formula & space group & system & theory & lattice constant a [Å] & lattice constant c [Å] & mean distance from the doped site to its 8 nearest neighbours [Å] & change in volume per atom [%] \\
\hline
YVO4 & I41/amd & Rh substituting for Y, 1 in 6 & HSE06 hybrid DFT & 7.105 & 6.219 & 2.318 & -1.195 \\